Simulation summary

1. monoclinic ordered Rb0.25K0.5Na0.25Br (space group P2/m, #10), +3% isotropic strain within the (001) plane: r²SCAN longest Br bond length in the first coordination shell 3.444 angstrom, strain perpendicular to the (001) plane -3.186 %
2. triclinic IBr3 (space group P-1, #2), under 3 GPa pressure: HSE06+D3 longest Br bond length in the first coordination shell 3.254 angstrom, relative change in volume ΔV/V0 -21.79 %
3. TlCdFBr2 (space group P21/m), -1% biaxial strain in the (001) plane: r2SCAN+rVV10 longest Br bond length in the first coordination shell 2.859 angstrom, strain perpendicular to the (001) plane 1.386 %
4. triclinic NaSr2InI2Br4 (space group P1, #1): r²SCAN longest Br bond length in the first coordination shell 3.377 angstrom
5. triclinic NbTe2Br2 (space group P-1, #2): r2SCAN+D3(BJ) longest Br bond length in the first coordination shell 2.826 angstrom
6. monoclinic CsSnFBr2 (space group P21/m, #11), under 6 GPa pressure: HSE longest Br bond length in the first coordination shell 2.905 angstrom, relative change in volume ΔV/V0 -21.73 %
7. monoclinic GaBr2I (space group C2/m, #12), under 4 GPa pressure: HSE06+D3 longest Br bond length in the first coordination shell 2.429 angstrom, relative change in volume ΔV/V0 -26.06 %
8. orthorhombic cesium lead tribromide: r²SCAN longest Br bond length in the first coordination shell 3.241 angstrom